Relaxed structures from a DFT study of Si on As's site at the As core of the 90° Shockley partial in AlAs (F-43m)

They can include metastable forms and reference structures, such as a clean host or a free molecule. Learned potentials proposed many of the starting structures, and made any amorphous part.

The defect in the dipole's cell (Al288As287Si, charge -3), relaxed in r2SCAN:
576
Lattice="19.6482 -19.728 0.0167 22.0094 19.728 -0.0284 0 0 16.0645" pbc="T T T"
As 20.444 -16.854 0.032
Al 22.737 -16.024 0.027
As 15.682 -13.561 0.023
As 22.639 -13.561 0.015
Al 18.004 -12.739 0.021
As 10.991 -10.266 0.027
As 17.979 -10.271 0.014
Al 20.301 -9.45 0.009
Al 13.324 -9.43 0.007
As 20.34 -6.987 0.006
Al 29.549 -6.205 0.008
Al 8.61 -6.125 0.024
Al 15.715 -6.147 0.004
As 29.633 -3.758 -0.004
As 36.27 -3.779 0.004
As 8.518 -3.668 0.027
As 15.848 -3.69 -0.002
Al 3.816 -2.869 0.027
Al 18.208 -2.867 0.001
As 18.575 -0.423 -0.005
Al 7.934 0.401 0.047
As 35.478 2.818 0.026
As 21.201 2.881 -0.007
Al 23.538 3.712 -0.012
Al 37.79 3.695 0.008
Al 16.695 3.765 -0.005
As 30.656 6.12 0.021
As 16.757 6.208 -0.002
As 23.641 6.174 -0.003
Al 19.055 7.013 -0.003
Al 25.977 6.984 0.001
Al 32.995 6.965 0.007
As 19.064 9.464 0.002
As 26.002 9.451 0.002
Al 14.461 10.227 0.013
Al 21.368 10.285 -0.001
Al 28.331 10.276 0.008
As 14.43 12.663 0.046
As 21.321 12.741 0.002
As 28.299 12.745 -0.001
Al 16.713 13.509 -0.002
Al 23.629 13.563 -0.001
As 23.517 16.021 -0.002
Al 18.877 16.836 -0.003
As 3.466 -0.419 0.097
Al 1.134 0.417 0.055
Al 30.668 3.626 0.051
Al 31.953 -2.945 0.17
Al 13.981 0.617 0.253
Si 32.53 -0.609 0.694
Al 11.657 0.606 1.363
As 34.727 -0.595 1.816
As 12.259 -3.575 1.864
As 28.804 -0.471 1.888
Al 24.384 0.423 1.928
As 10.976 2.931 1.923
As 16.982 -16.848 2.037
Al 19.287 -16.021 2.038
As 19.176 -13.56 2.027
As 26.069 -13.528 1.995
Al 14.474 -12.769 2.03
Al 21.485 -12.739 2.021
As 14.476 -10.28 2.021
As 21.452 -10.278 2.014
As 28.339 -10.281 1.993
Al 16.811 -9.45 2.023
Al 30.655 -9.522 2.001
Al 9.831 -9.402 2.039
Al 23.76 -9.447 2.01
As 30.644 -7.098 2.002
As 16.855 -6.978 2.024
As 23.789 -6.992 2.005
As 9.842 -6.905 2.029
Al 19.193 -6.159 2.015
Al 26.102 -6.18 1.996
Al 12.192 -6.06 1.959
As 5.033 -3.674 2.043
As 19.329 -3.696 2.017
As 26.197 -3.723 1.984
Al 35.136 -3.007 2.029
Al 21.673 -2.858 1.998
Al 28.513 -2.928 1.978
Al 14.703 -2.815 1.99
As 22.022 -0.408 1.983
Al 17.548 0.414 2.035
Al 39.324 0.42 2.014
As 4.233 2.868 2.015
As 17.774 2.876 2.005
As 24.705 2.876 1.984
Al 34.184 3.565 2.022
Al 20.08 3.711 2.008
Al 27.085 3.664 1.989
Al 6.494 3.753 1.972
Al 13.242 3.796 1.97
As 27.15 6.143 2.001
As 34.152 6.078 2.009
As 13.302 6.229 2.001
As 20.181 6.173 2.009
Al 8.718 7.01 1.957
Al 15.609 6.996 2.009
Al 22.496 6.999 2.01
Al 29.497 6.96 2.036
As 15.612 9.435 2.022
As 22.523 9.462 2.012
As 29.517 9.451 2.018
Al 17.905 10.268 2.015
Al 24.843 10.285 2.013
As 17.858 12.718 2.022
As 24.809 12.751 2.012
Al 20.148 13.554 2.012
Al 27.131 13.589 2.013
As 20.031 16.009 2.011
Al 22.317 16.847 2.004
As 22.003 19.303 2.012
Al 32.938 -6.306 2.1
Al 7.358 -2.794 2.071
As 15.274 -0.42 2.067
Al 4.655 0.421 2.08
As 31.757 2.793 2.111
As 32.895 -3.896 2.198
As 7.035 -0.344 2.192
Al 31.088 0.37 2.318
As 11.799 -0.388 3.68
Al 11.203 -2.76 3.934
Al 27.717 0.389 3.874
Al 35.731 0.38 3.926
As 20.444 -16.855 4.045
Al 22.742 -16.028 4.041
As 15.677 -13.572 4.034
As 22.631 -13.571 4.029
Al 17.999 -12.747 4.032
Al 24.929 -12.744 4.018
As 10.993 -10.275 4.04
As 17.978 -10.281 4.026
As 24.885 -10.294 4.016
Al 20.299 -9.458 4.022
Al 27.189 -9.492 4.005
Al 13.316 -9.404 4.022
As 27.183 -7.057 4.006
As 20.34 -6.996 4.017
As 13.338 -6.91 3.999
Al 29.501 -6.329 4.005
Al 22.657 -6.162 4.01
Al 15.697 -6.122 4.03
Al 8.685 -6.011 4.042
As 29.492 -3.919 3.975
As 15.803 -3.654 4.038
As 22.783 -3.704 4.002
As 8.717 -3.493 4.048
Al 3.788 -2.875 4.041
Al 25.108 -2.879 3.99
Al 18.189 -2.85 4.023
As 3.442 -0.422 4.037
As 25.397 -0.424 3.973
As 38.128 -0.421 3.969
Al 1.112 0.415 4.035
Al 14.096 0.393 4.04
Al 20.932 0.421 4.028
As 28.226 2.827 4.015
As 35.452 2.843 4.013
As 14.331 2.866 3.965
As 21.221 2.877 4.01
As 7.571 3.01 4.005
Al 16.629 3.694 4.006
Al 23.56 3.699 4.004
Al 37.782 3.684 4.006
Al 9.872 3.782 3.954
As 9.863 6.225 3.959
As 16.726 6.153 4.017
As 23.659 6.168 4.01
Al 12.161 7.016 4.004
Al 19.028 6.985 4.017
Al 25.996 6.984 4.015
Al 32.995 6.954 4.023
As 12.152 9.446 4.009
As 19.048 9.444 4.024
As 26.029 9.463 4.015
Al 14.465 10.217 4.04
Al 21.353 10.275 4.02
Al 28.359 10.313 4.024
As 21.307 12.734 4.023
As 28.362 12.803 4.015
Al 16.706 13.524 4.039
Al 23.614 13.558 4.018
As 23.493 16.016 4.016
Al 18.859 16.854 4.013
As 36.258 -3.756 4.07
As 18.584 -0.408 4.08
Al 30.641 3.63 4.109
As 30.649 6.12 4.067
As 14.44 12.642 4.078
Al 31.716 -3.025 4.173
Al 8.055 0.612 4.282
As 31.186 -0.613 4.585
Al 10.375 0.604 5.389
As 28.893 -0.638 5.739
As 10.988 2.937 5.941
As 16.952 -16.855 6.05
Al 19.267 -16.035 6.049
As 19.163 -13.57 6.043
As 26.065 -13.529 6.04
Al 21.474 -12.75 6.038
Al 14.512 -12.73 6.044
As 14.493 -10.253 6.026
As 21.44 -10.289 6.032
As 28.337 -10.284 6.013
Al 23.747 -9.461 6.021
Al 30.648 -9.5 6.032
Al 9.833 -9.41 6.049
Al 16.825 -9.442 6.033
As 30.628 -7.072 6.038
As 16.868 -6.978 6.025
As 23.766 -7.009 6.02
As 9.842 -6.913 6.046
Al 19.203 -6.16 6.026
Al 26.078 -6.212 6.014
Al 12.189 -6.062 6.028
As 26.147 -3.765 6.006
As 5.01 -3.704 6.036
As 19.341 -3.702 6.019
As 12.251 -3.573 6.028
Al 28.469 -3.052 5.985
Al 21.683 -2.865 6.019
Al 7.322 -2.811 6.039
As 34.821 -0.452 6.008
As 22.047 -0.419 6.027
Al 24.382 0.419 6.024
Al 39.257 0.409 6.007
As 4.222 2.872 6.037
As 17.752 2.868 6.018
As 24.699 2.874 6.018
Al 13.275 3.731 5.982
Al 20.072 3.695 6.014
Al 27.07 3.667 6.021
Al 6.492 3.752 6.037
As 27.147 6.146 6.028
As 13.296 6.181 6
As 20.178 6.16 6.02
As 34.202 6.158 6.031
Al 8.719 7.004 5.978
Al 15.598 6.983 6.028
Al 22.495 6.986 6.017
As 15.608 9.427 6.049
As 22.521 9.449 6.022
As 29.514 9.457 6.038
Al 17.9 10.269 6.034
Al 24.841 10.27 6.022
As 17.855 12.72 6.048
As 24.801 12.734 6.02
Al 20.142 13.567 6.029
Al 27.12 13.567 6.017
As 20.022 16.026 6.028
Al 22.31 16.859 6.022
As 21.986 19.316 6.012
Al 32.924 -6.265 6.085
As 32.862 -3.841 6.146
Al 35.08 -2.91 6.062
Al 14.665 -2.793 6.065
As 6.757 -0.411 6.11
Al 4.482 0.41 6.076
Al 17.384 0.42 6.072
As 31.956 2.839 6.098
Al 34.279 3.681 6.053
Al 29.491 6.97 6.065
As 14.996 -0.346 6.187
Al 32.54 0.418 6.313
As 10.227 -0.406 7.687
Al 10.838 -2.786 7.943
Al 28.095 0.334 7.915
As 22.629 -13.57 8.046
Al 24.917 -12.713 8.035
As 17.977 -10.273 8.046
As 24.883 -10.27 8.032
Al 20.299 -9.453 8.042
Al 27.193 -9.48 8.022
Al 13.325 -9.432 8.04
As 13.367 -6.955 8.015
As 20.338 -6.989 8.039
As 27.186 -7.043 8.027
Al 29.491 -6.266 8.045
Al 22.66 -6.159 8.033
Al 15.717 -6.148 8.036
As 29.514 -3.848 8.034
As 15.852 -3.691 8.03
As 22.795 -3.699 8.028
Al 18.214 -2.868 8.032
Al 25.124 -2.853 8.017
As 18.586 -0.426 8.025
As 25.604 -0.423 7.96
As 38.185 -0.418 8.041
Al 20.91 0.42 8.014
As 28.285 2.811 7.996
As 7.635 2.877 8.018
As 21.207 2.875 8.024
As 14.412 3.016 8.016
Al 23.547 3.702 8.022
Al 37.777 3.689 8.042
Al 9.889 3.769 7.955
Al 16.696 3.762 8.029
As 9.859 6.211 7.982
As 16.759 6.203 8.035
As 23.645 6.166 8.029
Al 12.166 6.992 8.008
Al 19.055 7.012 8.029
Al 25.982 6.973 8.034
Al 32.999 6.955 8.047
As 12.156 9.427 8.014
As 26.005 9.443 8.034
As 19.066 9.463 8.036
Al 21.368 10.288 8.03
Al 28.333 10.273 8.046
As 21.32 12.745 8.031
As 28.3 12.742 8.033
Al 16.688 13.556 8.048
Al 23.627 13.567 8.028
As 23.513 16.025 8.023
Al 18.841 16.857 8.036
As 20.434 -16.858 8.058
Al 22.729 -16.031 8.056
As 15.679 -13.564 8.057
Al 18 -12.741 8.054
As 10.992 -10.273 8.061
Al 8.611 -6.128 8.056
As 8.52 -3.67 8.058
As 36.222 -3.724 8.081
Al 3.812 -2.866 8.054
Al 31.765 -2.936 8.142
As 31.435 -0.57 8.14
As 3.449 -0.418 8.116
Al 35.799 0.346 8.133
Al 1.109 0.412 8.063
Al 7.936 0.402 8.077
As 35.465 2.829 8.059
Al 30.681 3.579 8.097
As 30.669 6.088 8.06
Al 14.452 10.249 8.05
As 14.412 12.691 8.085
Al 13.98 0.618 8.284
Al 11.657 0.608 9.395
As 12.259 -3.577 9.896
As 26.07 -13.527 10.026
As 21.449 -10.281 10.048
As 28.342 -10.277 10.026
Al 23.755 -9.452 10.045
Al 30.66 -9.509 10.037
As 30.645 -7.084 10.036
As 23.779 -6.998 10.042
Al 19.194 -6.159 10.048
Al 26.091 -6.188 10.035
Al 12.191 -6.063 9.991
As 26.179 -3.735 10.031
Al 21.676 -2.859 10.033
Al 28.489 -2.927 10.036
Al 14.703 -2.816 10.02
As 22.028 -0.41 10.019
Al 24.398 0.408 9.953
Al 39.328 0.417 10.03
As 4.232 2.868 10.043
As 10.976 2.934 9.956
As 17.775 2.872 10.036
As 24.713 2.865 10.018
Al 27.098 3.643 10.017
Al 20.08 3.708 10.036
Al 6.493 3.754 10.002
Al 13.241 3.799 10.002
As 27.156 6.128 10.032
As 13.301 6.233 10.033
As 20.183 6.169 10.037
Al 8.72 7.014 9.99
Al 15.607 7.002 10.04
Al 22.497 6.998 10.036
As 15.611 9.443 10.049
As 22.524 9.461 10.039
Al 17.903 10.276 10.042
Al 24.843 10.286 10.039
As 17.856 12.726 10.044
As 24.81 12.752 10.039
Al 20.147 13.56 10.038
Al 27.131 13.591 10.043
As 20.031 16.013 10.03
Al 22.316 16.848 10.028
As 22.008 19.304 10.03
As 16.978 -16.849 10.068
Al 19.281 -16.024 10.066
As 19.175 -13.561 10.059
Al 14.477 -12.768 10.067
Al 21.483 -12.742 10.053
As 14.478 -10.279 10.055
Al 9.832 -9.407 10.071
Al 16.812 -9.449 10.056
As 16.856 -6.978 10.057
As 9.842 -6.909 10.061
Al 32.914 -6.2 10.108
As 5.033 -3.672 10.069
As 19.331 -3.696 10.051
Al 7.357 -2.793 10.1
Al 35.1 -2.808 10.093
As 28.832 -0.488 10.062
As 15.274 -0.422 10.096
As 34.586 -0.431 10.091
Al 4.651 0.421 10.099
Al 17.549 0.411 10.062
As 31.809 2.736 10.148
Al 34.217 3.556 10.08
As 34.159 6.074 10.051
Al 29.505 6.941 10.067
As 29.52 9.437 10.051
As 32.859 -3.76 10.171
As 7.033 -0.343 10.219
Al 31.259 0.291 10.348
As 11.799 -0.388 11.711
Al 35.905 0.371 11.929
As 24.888 -10.292 12.049
Al 27.193 -9.49 12.037
As 27.189 -7.055 12.041
As 13.336 -6.911 12.032
Al 29.508 -6.325 12.044
Al 22.658 -6.161 12.048
As 29.503 -3.917 12.022
As 22.781 -3.704 12.044
Al 25.105 -2.882 12.036
Al 11.202 -2.76 11.965
As 25.375 -0.427 12.025
As 38.264 -0.417 12.049
Al 27.686 0.393 11.967
As 14.331 2.866 11.996
As 21.218 2.877 12.039
As 7.571 3.012 12.036
Al 16.629 3.693 12.035
Al 23.556 3.703 12.025
Al 37.796 3.699 12.047
Al 9.871 3.785 11.986
As 9.865 6.229 11.992
As 16.726 6.153 12.044
As 23.657 6.172 12.037
Al 12.163 7.022 12.037
Al 19.029 6.983 12.043
Al 25.993 6.989 12.034
As 19.051 9.44 12.045
As 12.155 9.454 12.042
As 26.027 9.467 12.042
Al 21.355 10.274 12.046
Al 28.359 10.314 12.049
As 21.311 12.732 12.045
As 28.361 12.805 12.044
Al 23.617 13.558 12.044
As 23.498 16.016 12.039
Al 18.879 16.855 12.043
As 20.445 -16.854 12.074
Al 22.743 -16.028 12.071
As 15.69 -13.56 12.069
As 22.634 -13.57 12.061
Al 18.008 -12.739 12.066
Al 24.931 -12.743 12.05
As 10.992 -10.279 12.074
As 17.983 -10.274 12.06
Al 20.303 -9.454 12.056
Al 13.315 -9.406 12.054
As 20.341 -6.994 12.053
Al 15.696 -6.123 12.063
Al 8.684 -6.01 12.072
As 15.801 -3.655 12.07
As 36.268 -3.738 12.059
As 8.715 -3.492 12.079
Al 3.791 -2.874 12.068
Al 18.185 -2.851 12.054
As 3.454 -0.421 12.062
As 18.576 -0.408 12.11
Al 1.129 0.418 12.051
Al 14.095 0.393 12.07
Al 20.92 0.422 12.052
As 28.226 2.825 12.059
As 35.492 2.84 12.071
Al 30.66 3.582 12.139
As 30.657 6.086 12.095
Al 32.997 6.948 12.056
Al 14.461 10.247 12.054
As 14.433 12.681 12.069
Al 16.708 13.547 12.053
Al 31.729 -3.026 12.234
Al 8.052 0.613 12.311
As 31.281 -0.61 12.758
Al 10.373 0.603 13.419
As 28.949 -0.616 13.795
As 28.343 -10.278 14.046
As 26.178 -3.754 14.045
Al 28.504 -3.027 14.025
As 34.894 -0.456 13.974
Al 24.332 0.439 14.036
Al 39.374 0.426 14.044
As 10.987 2.936 13.972
As 17.75 2.87 14.048
As 24.686 2.888 14.045
Al 13.275 3.729 14.013
Al 20.069 3.698 14.043
Al 27.052 3.699 14.034
As 13.297 6.18 14.03
As 20.176 6.162 14.05
Al 8.721 7.008 14.012
Al 22.493 6.988 14.045
Al 27.119 13.569 14.047
As 16.975 -16.848 14.089
Al 19.283 -16.025 14.085
As 19.174 -13.562 14.077
As 26.068 -13.526 14.073
Al 14.512 -12.729 14.074
Al 21.484 -12.743 14.071
As 14.492 -10.252 14.06
As 21.449 -10.282 14.065
Al 23.756 -9.453 14.055
Al 30.654 -9.495 14.068
Al 9.831 -9.406 14.078
Al 16.825 -9.442 14.066
As 30.648 -7.066 14.072
As 16.866 -6.977 14.058
As 23.781 -7 14.055
As 9.841 -6.91 14.077
Al 32.951 -6.278 14.109
Al 19.2 -6.16 14.059
Al 26.096 -6.203 14.051
Al 12.188 -6.061 14.06
As 5.008 -3.703 14.067
As 19.333 -3.702 14.053
As 12.249 -3.572 14.06
Al 21.673 -2.865 14.051
Al 35.13 -2.913 14.065
Al 7.321 -2.81 14.07
Al 14.663 -2.793 14.097
As 6.756 -0.41 14.143
As 22.015 -0.416 14.06
Al 4.481 0.411 14.11
Al 17.379 0.422 14.103
As 4.221 2.873 14.07
Al 34.293 3.674 14.08
Al 6.492 3.753 14.07
As 27.139 6.169 14.054
As 34.203 6.154 14.066
Al 15.597 6.988 14.051
Al 29.489 6.973 14.077
As 15.606 9.434 14.061
As 22.519 9.452 14.052
As 29.513 9.46 14.063
Al 17.904 10.261 14.054
Al 24.839 10.272 14.05
As 17.865 12.708 14.053
As 24.8 12.736 14.05
Al 20.152 13.557 14.056
As 20.044 16.012 14.052
Al 22.329 16.853 14.054
As 22.066 19.315 14.055
As 32.917 -3.861 14.173
As 14.993 -0.346 14.219
As 31.96 2.822 14.157
Al 32.64 0.424 14.531
As 10.226 -0.405 15.719
Al 27.951 0.409 15.893
As 13.365 -6.953 16.047
Al 25.123 -2.861 16.04
Al 10.837 -2.785 15.975
As 25.547 -0.414 15.968
Al 20.894 0.428 16.049
Al 35.951 0.357 15.996
As 28.257 2.857 16.015
As 14.412 3.015 16.048
Al 9.888 3.766 15.987
As 9.859 6.208 16.015
Al 12.166 6.985 16.039
As 12.159 9.42 16.046
Al 24.927 -12.699 16.068
As 24.901 -10.251 16.065
Al 27.214 -9.452 16.054
As 27.235 -7.004 16.059
Al 22.662 -6.158 16.063
As 22.793 -3.695 16.057
As 38.286 -0.43 16.051
As 7.633 2.877 16.051
